1. Cs2Ni3S4 in P63/mmc, F on S's site, site 4f at 1/3 2/3 0.65: r2SCAN+rVV10 with HSE06 band edges no. of unpaired electrons for defect charge +1 0.00, no. of unpaired electrons for defect charge 0 1, no. of unpaired electrons for defect charge -1 0.00
2. Ag₂CdO₄ in I4₁/a, C at the O position: r2SCAN with HSE06 band edges no. of unpaired electrons for defect charge +1 1, no. of unpaired electrons for defect charge 0 2, no. of unpaired electrons for defect charge -1 1
3. InAl3N4 in Cm, N on In's site: r2SCAN with HSE06 band edges no. of unpaired electrons for defect charge +2 0.00, no. of unpaired electrons for defect charge +1 1, no. of unpaired electrons for defect charge 0 0.00, no. of unpaired electrons for defect charge -1 1
4. ScAl₃N₄ in Cm, Al interstitial: r2SCAN with HSE06 band edges no. of unpaired electrons for defect charge +3 0.00, no. of unpaired electrons for defect charge +2 1, no. of unpaired electrons for defect charge +1 0.00, no. of unpaired electrons for defect charge 0 1
5. sodium thioarsenite in P2₁3, Na-on-As antisite: r2SCAN with HSE06 band edges no. of unpaired electrons for defect charge +2 0.00, no. of unpaired electrons for defect charge 0 0.00, no. of unpaired electrons for defect charge -1 1, no. of unpaired electrons for defect charge -2 0.00
6. CaAl₂O(BO₃)₂ in R3̄c, La at the Ca position: r2SCAN with HSE06 band edges no. of unpaired electrons for defect charge +1 0.00, no. of unpaired electrons for defect charge 0 1, no. of unpaired electrons for defect charge -1 0.00
7. InSe₃ in P1, N at the Se position, on the 1a site, fractional coordinates 0.98, 0.73, 0.35: r2SCAN+rVV10 with HSE06 band edges no. of unpaired electrons for defect charge +1 0.00, no. of unpaired electrons for defect charge 0 1, no. of unpaired electrons for defect charge -1 0.00
8. Cu₂Ga₂Te₃S in C2, Si at the Ga position: r2SCAN+rVV10 with HSE06 band edges no. of unpaired electrons for defect charge +1 0.00, no. of unpaired electrons for defect charge 0 1, no. of unpaired electrons for defect charge -1 0.00
9. InGaN₂ in Pmc2₁, In vacancy: r2SCAN with HSE06 band edges no. of unpaired electrons for defect charge +3 0.00, no. of unpaired electrons for defect charge +1 0.00, no. of unpaired electrons for defect charge 0 3, no. of unpaired electrons for defect charge -1 2, no. of unpaired electrons for defect charge -2 1
10. silicon diselenide in P2₁/c, Si vacancy, Wyckoff position 4e at (0.36, 0.2, 0.36): r2SCAN+rVV10 with HSE06 band edges (remark: further charges may be stable) no. of unpaired electrons for defect charge +2 0.00, no. of unpaired electrons for defect charge 0 0.00, no. of unpaired electrons for defect charge -1 1, no. of unpaired electrons for defect charge -2 0.00
11. sulvanite-type copper vanadium selenide, N at the Se position: r2SCAN with HSE06 band edges (remark: further charges may be stable) no. of unpaired electrons for defect charge +1 2, no. of unpaired electrons for defect charge -1 0.00
12. CuAu-ordered InGaP₂, Cr at the Ga position: r2SCAN with HSE06 band edges no. of unpaired electrons for defect charge +1 2, no. of unpaired electrons for defect charge 0 3, no. of unpaired electrons for defect charge -1 4
13. CaY₂O₄ in Cmcm, Ca-on-Y antisite: r2SCAN with HSE06 band edges (remark: further charges may be stable) no. of unpaired electrons for defect charge 0 1, no. of unpaired electrons for defect charge -1 0.00
14. barium metatantalate in P3̄1m, Ta vacancy: r2SCAN with HSE06 band edges no. of unpaired electrons for defect charge +3 2, no. of unpaired electrons for defect charge +2 1, no. of unpaired electrons for defect charge +1 0.00, no. of unpaired electrons for defect charge 0 1, no. of unpaired electrons for defect charge -1 0.00, no. of unpaired electrons for defect charge -2 1
15. RbPt2S3 in R-3m, interstitial H: r2SCAN with HSE06 band edges no. of unpaired electrons for defect charge +1 0.00, no. of unpaired electrons for defect charge 0 1, no. of unpaired electrons for defect charge -1 0.00
16. Cu₂ZnGeTe₃S in Cm, Ge vacancy: r2SCAN+rVV10 with HSE06 band edges no. of unpaired electrons for defect charge +2 0.00, no. of unpaired electrons for defect charge +1 1, no. of unpaired electrons for defect charge 0 0.00, no. of unpaired electrons for defect charge -2 0.00